Computed values

DFT-HSE06 predicts that a V_O–2H complex near the Al2O3/GaN(0001) interface (0.8 Å into amorphous Al2O3 from interface 1 (Ga face, (0001), of GaN)) (remark: one site in one model; a lower structure may be missing; includes a wider rearrangement of the stack; not checked against measurements) has a binding energy (positive if bound) relative to 2 separate atoms of interstitial H 5.1 Å into the amorphous Al2O3 (Fermi level at mid-gap of GaN) of -1.79 eV.